Relaxed structures from a DFT study of Pt on Ge's site at the Lomer edge dislocation in Ge (Fd-3m)

They can include metastable forms and reference structures, such as a clean host or a free molecule. Learned potentials proposed many of the starting structures, and made any amorphous part.

The defect in the dipole's cell (Ge559Pt), relaxed in r2SCAN:
560
Lattice="19.962 -20.1924 -2.0262 19.9653 20.1924 1.9898 0 0 16.0607" pbc="T T T"
Ge 20.047 -18.036 -0.018
Ge 18.167 -16.552 -0.018
Ge 22.152 -16.591 -0.021
Ge 20.49 -12.269 -0.019
Ge 24.501 -12.268 -0.023
Ge 16.589 -12.209 -0.014
Ge 12.657 -12.091 -0.012
Ge 14.661 -10.767 -0.014
Ge 18.562 -10.789 -0.016
Ge 22.499 -10.817 -0.022
Ge 26.569 -10.843 -0.025
Ge 8.648 -6.775 -0.008
Ge 12.64 -6.777 -0.011
Ge 16.519 -6.609 -0.014
Ge 20.399 -6.479 -0.02
Ge 24.437 -6.439 -0.024
Ge 28.571 -6.303 -0.026
Ge 32.671 -6.318 -0.029
Ge 10.644 -5.477 -0.01
Ge 6.784 -5.267 -0.007
Ge 14.505 -5.269 -0.012
Ge 18.354 -5.055 -0.018
Ge 22.343 -5.021 -0.022
Ge 34.825 -4.959 -0.031
Ge 26.413 -4.946 -0.025
Ge 30.635 -4.784 -0.028
Ge 9.4 -1.312 -0.009
Ge 11.891 -1.314 -0.01
Ge 5.638 -0.822 -0.004
Ge 15.65 -0.822 -0.015
Ge 1.608 -0.747 -0.002
Ge 19.682 -0.734 -0.018
Ge 37.498 -0.694 -0.035
Ge 23.781 -0.551 -0.017
Ge 27.807 -0.638 -0.025
Ge 33.393 -0.56 -0.031
Ge 25.054 2.188 1.836
Ge 28.826 2.569 1.95
Ge 26.796 3.84 1.936
Ge 19.684 -19.444 1.99
Ge 22.334 -15.156 1.987
Ge 18.353 -15.133 1.99
Ge 20.392 -13.698 1.988
Ge 24.423 -13.736 1.984
Ge 16.517 -13.582 1.993
Ge 10.642 -9.434 1.999
Ge 14.662 -9.427 1.994
Ge 18.564 -9.392 1.991
Ge 22.503 -9.362 1.984
Ge 26.573 -9.338 1.982
Ge 30.612 -9.334 1.98
Ge 8.631 -8.106 2
Ge 12.655 -8.108 1.997
Ge 16.587 -7.98 1.993
Ge 20.493 -7.91 1.987
Ge 24.504 -7.911 1.981
Ge 28.589 -7.823 1.98
Ge 10.646 -4.176 1.998
Ge 6.872 -3.905 2
Ge 14.418 -3.909 1.997
Ge 18.171 -3.636 1.987
Ge 22.173 -3.552 1.958
Ge 26.314 -3.48 1.983
Ge 34.962 -3.496 1.977
Ge 30.647 -3.268 1.995
Ge 8.874 -2.6 1.998
Ge 12.418 -2.602 1.998
Ge 5.195 -2.22 2.004
Ge 16.094 -2.219 1.993
Ge 20.046 -2.143 1.985
Ge 24.123 -2.068 1.972
Ge 37.155 -2.113 1.972
Ge 28.325 -2.001 1.963
Ge 32.992 -1.979 1.977
Ge 8.274 1.972 2.001
Ge 13.009 1.972 1.995
Ge 4.106 2.113 2.006
Ge 17.171 2.117 1.991
Ge 21.179 2.182 1.983
Ge 36.058 2.219 1.974
Ge 32.374 2.6 1.976
Ge 10.64 3.241 1.998
Ge 6.302 3.497 2.001
Ge 14.975 3.498 1.995
Ge 19.077 3.613 1.992
Ge 23.05 3.673 1.985
Ge 34.379 3.903 1.978
Ge 30.586 4.159 1.971
Ge 8.62 7.83 1.999
Ge 12.67 7.828 1.997
Ge 16.75 7.923 1.993
Ge 20.756 7.93 1.989
Ge 24.664 7.98 1.979
Ge 28.593 8.099 1.982
Ge 10.646 9.337 1.998
Ge 14.683 9.345 1.996
Ge 18.748 9.377 1.993
Ge 22.692 9.4 1.985
Ge 26.59 9.424 1.983
Ge 30.608 9.422 1.981
Ge 24.739 13.582 1.984
Ge 16.834 13.739 1.994
Ge 20.864 13.7 1.989
Ge 22.902 15.134 1.988
Ge 18.924 15.158 1.991
Ge 25.61 0.822 3.913
Ge 20.047 -18.035 3.998
Ge 18.168 -16.55 3.998
Ge 22.152 -16.59 3.995
Ge 20.489 -12.269 3.996
Ge 24.5 -12.267 3.992
Ge 16.588 -12.21 4.001
Ge 12.655 -12.095 4
Ge 14.658 -10.769 4
Ge 18.561 -10.789 3.998
Ge 22.499 -10.816 3.992
Ge 26.569 -10.843 3.989
Ge 8.648 -6.776 4.008
Ge 12.639 -6.78 4.006
Ge 16.521 -6.608 4
Ge 20.406 -6.467 3.983
Ge 24.433 -6.441 3.987
Ge 28.569 -6.306 3.99
Ge 32.674 -6.321 3.994
Ge 10.645 -5.477 4.006
Ge 6.785 -5.267 4.008
Ge 14.506 -5.27 4.005
Ge 18.356 -5.051 3.997
Ge 22.354 -5.001 3.978
Ge 26.41 -4.953 3.987
Ge 34.824 -4.958 3.985
Ge 30.634 -4.794 3.993
Ge 9.398 -1.312 4.006
Ge 11.89 -1.313 4.005
Ge 5.637 -0.822 4.011
Ge 15.649 -0.821 3.999
Ge 1.606 -0.746 4.013
Ge 19.685 -0.738 3.995
Ge 23.73 -0.683 3.99
Ge 37.494 -0.692 3.98
Ge 27.844 -0.573 3.953
Ge 33.388 -0.555 3.982
Ge 7.865 0.555 4.009
Ge 13.421 0.556 4.002
Ge 3.761 0.694 4.013
Ge 17.524 0.698 3.996
Ge 21.567 0.76 3.982
Ge 35.616 0.822 3.982
Ge 29.358 1.309 3.977
Ge 31.851 1.31 3.983
Ge 10.643 4.777 4.006
Ge 6.435 4.96 4.009
Ge 14.85 4.96 4.003
Ge 18.908 5.042 3.999
Ge 22.881 5.074 3.997
Ge 26.724 5.225 3.963
Ge 34.47 5.266 3.984
Ge 30.604 5.463 3.978
Ge 8.591 6.311 4.007
Ge 12.693 6.31 4.005
Ge 16.82 6.458 4.003
Ge 20.844 6.505 3.998
Ge 24.733 6.602 3.983
Ge 28.594 6.743 3.971
Ge 32.6 6.766 3.981
Ge 14.688 10.846 4.004
Ge 18.755 10.826 4.001
Ge 22.696 10.794 3.992
Ge 26.593 10.764 3.99
Ge 24.669 12.211 3.992
Ge 16.754 12.275 4.003
Ge 20.767 12.273 3.997
Ge 12.679 12.361 4.006
Ge 19.108 16.593 3.999
Ge 23.087 16.551 3.996
Ge 21.211 18.037 3.996
Ge 19.684 -19.444 6.005
Ge 22.334 -15.155 6.003
Ge 18.355 -15.132 6.006
Ge 20.393 -13.696 6.004
Ge 24.423 -13.735 5.999
Ge 16.519 -13.579 6.01
Ge 10.634 -9.449 6.013
Ge 14.661 -9.43 6.009
Ge 18.566 -9.387 6.002
Ge 22.501 -9.361 5.999
Ge 26.571 -9.338 5.997
Ge 30.612 -9.335 5.996
Ge 8.633 -8.108 6.015
Ge 12.65 -8.117 6.012
Ge 16.586 -7.979 6.008
Ge 20.497 -7.901 5.996
Ge 24.502 -7.91 5.997
Ge 28.586 -7.825 5.996
Ge 10.645 -4.175 6.013
Ge 6.872 -3.905 6.015
Ge 14.419 -3.906 6.011
Ge 18.172 -3.635 6.004
Ge 22.159 -3.586 5.997
Ge 26.276 -3.492 5.995
Ge 34.953 -3.494 5.991
Ge 30.616 -3.244 5.991
Ge 8.873 -2.599 6.013
Ge 12.417 -2.601 6.013
Ge 5.194 -2.22 6.019
Ge 16.095 -2.218 6.007
Ge 20.049 -2.147 6.002
Ge 24.081 -2.104 6.001
Ge 37.15 -2.11 5.987
Ge 28.242 -1.965 5.986
Ge 32.981 -1.97 5.99
Ge 8.274 1.972 6.017
Ge 13.013 1.971 6.01
Ge 4.105 2.113 6.021
Ge 17.182 2.114 6.005
Ge 21.203 2.158 5.997
Ge 25.151 2.221 5.967
Ge 36.06 2.22 5.989
Ge 28.834 2.593 5.989
Ge 32.379 2.598 5.992
Ge 10.642 3.241 6.013
Ge 6.302 3.497 6.017
Ge 14.983 3.496 6.01
Ge 19.097 3.603 6.004
Ge 23.078 3.645 5.993
Ge 26.83 3.897 5.992
Ge 34.381 3.905 5.993
Ge 30.604 4.17 5.992
Ge 8.62 7.83 6.015
Ge 12.671 7.828 6.013
Ge 16.751 7.922 6.01
Ge 20.76 7.925 6.005
Ge 24.669 7.975 5.994
Ge 28.584 8.079 5.986
Ge 10.646 9.337 6.014
Ge 14.684 9.345 6.012
Ge 18.75 9.375 6.009
Ge 22.695 9.395 5.998
Ge 26.593 9.42 5.996
Ge 30.6 9.41 5.989
Ge 24.739 13.581 6
Ge 16.833 13.741 6.01
Ge 20.865 13.7 6.005
Ge 22.903 15.133 6.003
Ge 18.924 15.158 6.006
Ge 20.048 -18.036 8.013
Ge 18.169 -16.55 8.013
Ge 22.152 -16.59 8.01
Ge 20.489 -12.267 8.012
Ge 24.5 -12.266 8.007
Ge 16.592 -12.204 8.016
Ge 12.656 -12.095 8.021
Ge 14.66 -10.767 8.018
Ge 18.566 -10.779 8.014
Ge 22.498 -10.813 8.009
Ge 26.568 -10.842 8.005
Ge 8.648 -6.777 8.022
Ge 12.639 -6.779 8.016
Ge 16.52 -6.608 8.016
Ge 20.398 -6.48 8.01
Ge 24.43 -6.445 8.006
Ge 28.563 -6.305 8.004
Ge 32.664 -6.309 8.001
Ge 10.644 -5.477 8.02
Ge 6.784 -5.267 8.022
Ge 14.504 -5.27 8.017
Ge 18.355 -5.052 8.013
Ge 22.341 -5.022 8.009
Ge 26.404 -4.952 8.006
Ge 34.819 -4.956 7.999
Ge 30.613 -4.773 8.003
Ge 9.399 -1.312 8.021
Ge 11.891 -1.313 8.02
Ge 5.637 -0.822 8.026
Ge 15.651 -0.821 8.015
Ge 1.606 -0.746 8.028
Ge 19.686 -0.742 8.012
Ge 23.728 -0.685 8.007
Ge 37.494 -0.692 7.995
Ge 27.835 -0.559 8.005
Ge 33.388 -0.555 7.999
Ge 7.865 0.555 8.024
Ge 13.422 0.555 8.017
Ge 3.761 0.694 8.028
Ge 17.527 0.696 8.013
Ge 21.568 0.755 8.009
Ge 25.608 0.82 8.005
Ge 35.617 0.823 7.997
Ge 29.361 1.313 8.002
Ge 31.854 1.313 8.003
Ge 10.644 4.777 8.021
Ge 6.435 4.96 8.024
Ge 14.853 4.958 8.017
Ge 18.917 5.035 8.011
Ge 22.898 5.059 8.006
Ge 26.741 5.26 8.005
Ge 34.473 5.266 8.001
Ge 30.61 5.468 8.003
Ge 8.592 6.311 8.022
Ge 12.695 6.308 8.019
Ge 16.827 6.452 8.015
Ge 20.857 6.494 8.01
Ge 24.735 6.607 8.006
Ge 28.61 6.763 8.005
Ge 32.605 6.77 8.001
Ge 14.689 10.845 8.022
Ge 18.755 10.826 8.015
Ge 22.699 10.789 8.007
Ge 26.595 10.759 8.006
Ge 24.671 12.208 8.006
Ge 16.754 12.275 8.017
Ge 20.769 12.27 8.011
Ge 12.679 12.36 8.024
Ge 19.104 16.593 8.014
Ge 23.086 16.552 8.01
Ge 21.208 18.038 8.011
Ge 19.685 -19.445 10.02
Ge 22.334 -15.155 10.018
Ge 18.354 -15.132 10.021
Ge 20.393 -13.696 10.019
Ge 24.423 -13.735 10.014
Ge 16.519 -13.578 10.022
Ge 10.643 -9.433 10.028
Ge 14.663 -9.425 10.025
Ge 18.568 -9.386 10.026
Ge 22.502 -9.361 10.018
Ge 26.572 -9.338 10.014
Ge 30.612 -9.335 10.009
Ge 8.631 -8.106 10.03
Ge 12.656 -8.107 10.026
Ge 16.588 -7.977 10.025
Ge 20.498 -7.9 10.025
Ge 24.503 -7.91 10.017
Ge 28.587 -7.824 10.012
Ge 10.645 -4.176 10.028
Ge 6.872 -3.906 10.03
Ge 14.419 -3.908 10.025
Ge 18.173 -3.635 10.021
Ge 22.16 -3.585 10.019
Ge 26.277 -3.491 10.015
Ge 34.954 -3.495 10.007
Ge 30.617 -3.244 10.014
Ge 8.873 -2.6 10.028
Ge 12.418 -2.602 10.027
Ge 5.194 -2.22 10.033
Ge 16.095 -2.219 10.022
Ge 20.049 -2.147 10.022
Ge 24.081 -2.102 10.016
Ge 37.151 -2.111 10.003
Ge 28.242 -1.964 10.024
Ge 32.981 -1.97 10.008
Ge 8.274 1.971 10.032
Ge 13.013 1.971 10.025
Ge 4.106 2.113 10.036
Ge 17.183 2.114 10.021
Ge 21.203 2.16 10.019
Ge 25.153 2.223 10.039
Ge 36.061 2.22 10.006
Ge 28.835 2.593 10.015
Ge 32.38 2.597 10.014
Ge 10.642 3.24 10.028
Ge 6.302 3.497 10.032
Ge 14.983 3.496 10.025
Ge 19.097 3.604 10.021
Ge 23.081 3.646 10.02
Ge 26.833 3.899 10.019
Ge 34.382 3.904 10.009
Ge 30.605 4.17 10.013
Ge 8.619 7.83 10.03
Ge 12.671 7.827 10.027
Ge 16.753 7.919 10.022
Ge 20.761 7.924 10.014
Ge 24.669 7.975 10.017
Ge 28.585 8.079 10.024
Ge 10.646 9.335 10.028
Ge 14.687 9.34 10.024
Ge 18.752 9.373 10.019
Ge 22.695 9.395 10.017
Ge 26.594 9.421 10.016
Ge 30.602 9.411 10.018
Ge 24.739 13.581 10.013
Ge 16.831 13.741 10.023
Ge 20.864 13.7 10.018
Ge 22.902 15.133 10.016
Ge 18.922 15.159 10.02
Ge 20.048 -18.036 12.028
Ge 18.168 -16.551 12.028
Ge 22.152 -16.59 12.025
Ge 20.49 -12.268 12.027
Ge 24.501 -12.267 12.022
Ge 16.589 -12.209 12.031
Ge 12.657 -12.091 12.035
Ge 14.661 -10.767 12.032
Ge 18.562 -10.788 12.03
Ge 22.499 -10.816 12.025
Ge 26.569 -10.843 12.021
Ge 8.648 -6.775 12.038
Ge 12.642 -6.775 12.034
Ge 16.522 -6.606 12.033
Ge 20.409 -6.465 12.038
Ge 24.434 -6.44 12.026
Ge 28.57 -6.306 12.019
Ge 32.675 -6.323 12.008
Ge 10.645 -5.477 12.035
Ge 6.785 -5.267 12.038
Ge 14.507 -5.268 12.034
Ge 18.357 -5.05 12.03
Ge 22.356 -4.999 12.04
Ge 26.41 -4.951 12.025
Ge 34.824 -4.959 12.013
Ge 30.635 -4.794 12.012
Ge 9.399 -1.312 12.036
Ge 11.891 -1.313 12.035
Ge 5.638 -0.823 12.041
Ge 15.65 -0.821 12.029
Ge 1.607 -0.747 12.043
Ge 19.687 -0.736 12.029
Ge 23.734 -0.676 12.024
Ge 37.495 -0.693 12.011
Ge 33.39 -0.555 12.016
Ge 7.865 0.554 12.039
Ge 13.421 0.556 12.033
Ge 3.762 0.694 12.043
Ge 17.524 0.698 12.03
Ge 21.568 0.762 12.035
Ge 35.617 0.821 12.012
Ge 29.359 1.309 12.027
Ge 31.853 1.311 12.023
Ge 10.643 4.777 12.036
Ge 6.434 4.96 12.039
Ge 14.85 4.959 12.031
Ge 18.909 5.042 12.024
Ge 22.883 5.075 12.015
Ge 26.727 5.227 12.046
Ge 34.473 5.267 12.016
Ge 30.606 5.462 12.026
Ge 8.591 6.31 12.037
Ge 12.693 6.308 12.034
Ge 16.821 6.456 12.029
Ge 20.846 6.504 12.023
Ge 24.735 6.603 12.028
Ge 28.599 6.744 12.039
Ge 32.601 6.767 12.019
Ge 14.689 10.844 12.029
Ge 18.755 10.825 12.027
Ge 22.696 10.794 12.022
Ge 26.593 10.764 12.022
Ge 24.669 12.211 12.021
Ge 16.754 12.274 12.029
Ge 20.766 12.273 12.025
Ge 12.68 12.359 12.03
Ge 19.104 16.592 12.028
Ge 23.086 16.551 12.025
Ge 21.208 18.037 12.026
Ge 27.844 -0.571 12.057
Ge 25.614 0.83 12.098
Ge 19.686 -19.445 14.036
Ge 22.334 -15.156 14.033
Ge 18.354 -15.133 14.036
Ge 20.393 -13.698 14.034
Ge 24.424 -13.736 14.03
Ge 16.518 -13.581 14.039
Ge 10.642 -9.433 14.044
Ge 14.662 -9.426 14.04
Ge 18.564 -9.392 14.037
Ge 22.503 -9.362 14.032
Ge 26.573 -9.338 14.028
Ge 30.612 -9.335 14.025
Ge 8.631 -8.106 14.045
Ge 12.655 -8.108 14.042
Ge 16.587 -7.979 14.039
Ge 20.493 -7.91 14.035
Ge 24.504 -7.911 14.032
Ge 28.589 -7.823 14.028
Ge 10.646 -4.175 14.043
Ge 6.872 -3.905 14.045
Ge 14.421 -3.906 14.042
Ge 18.174 -3.634 14.038
Ge 26.317 -3.477 14.028
Ge 34.963 -3.498 14.022
Ge 30.651 -3.269 14.01
Ge 8.874 -2.6 14.044
Ge 12.418 -2.602 14.043
Ge 5.194 -2.22 14.049
Ge 16.096 -2.218 14.038
Ge 20.048 -2.141 14.039
Ge 24.128 -2.061 14.045
Ge 37.155 -2.113 14.018
Ge 28.329 -1.998 14.047
Ge 32.994 -1.979 14.021
Ge 8.273 1.971 14.047
Ge 13.009 1.972 14.04
Ge 17.172 2.118 14.035
Ge 21.183 2.185 14.033
Ge 36.06 2.218 14.021
Ge 32.378 2.599 14.031
Ge 10.64 3.24 14.043
Ge 6.302 3.497 14.047
Ge 14.976 3.498 14.04
Ge 19.078 3.613 14.032
Ge 23.06 3.672 14.028
Ge 34.382 3.904 14.022
Ge 30.591 4.159 14.034
Ge 8.62 7.83 14.045
Ge 12.67 7.828 14.041
Ge 16.75 7.923 14.037
Ge 20.756 7.93 14.03
Ge 24.665 7.98 14.032
Ge 28.593 8.099 14.029
Ge 10.646 9.337 14.043
Ge 14.683 9.344 14.039
Ge 18.748 9.377 14.035
Ge 22.692 9.4 14.029
Ge 26.59 9.424 14.029
Ge 30.608 9.423 14.025
Ge 24.739 13.582 14.029
Ge 16.834 13.739 14.038
Ge 20.864 13.7 14.034
Ge 22.902 15.133 14.032
Ge 18.923 15.158 14.035
Ge 22.178 -3.548 14.06
Ge 4.106 2.112 14.051
Ge 28.831 2.57 14.053
Ge 26.806 3.848 14.074
Ge 25.068 2.194 14.175
Ge 13.42 0.557 16.047
Ge 17.521 0.703 16.044
Ge 21.555 0.781 16.039
Pt 25.752 0.777 16.038
Ge 35.619 0.818 16.027
Ge 29.357 1.233 16.032
Ge 31.858 1.303 16.033
Ge 14.848 4.961 16.047
Ge 18.906 5.044 16.042
Ge 22.867 5.08 16.036
Ge 26.745 5.267 16.037
Ge 34.473 5.265 16.031
Ge 30.609 5.471 16.033
Ge 12.692 6.31 16.05
Ge 16.818 6.459 16.046
Ge 20.84 6.512 16.041
Ge 24.728 6.604 16.036
Ge 28.612 6.77 16.036
Ge 32.605 6.769 16.031
Ge 14.688 10.846 16.047
Ge 18.754 10.825 16.044
Ge 22.695 10.794 16.037
Ge 26.593 10.765 16.036
Ge 24.668 12.211 16.037
Ge 16.754 12.274 16.046
Ge 20.766 12.273 16.041
Ge 12.678 12.361 16.049
Ge 19.108 16.591 16.044
Ge 23.088 16.551 16.041
Ge 21.21 18.037 16.041
Ge 7.865 0.554 16.055
Ge 3.762 0.694 16.059
Ge 10.642 4.777 16.051
Ge 6.435 4.96 16.054
Ge 8.591 6.311 16.052
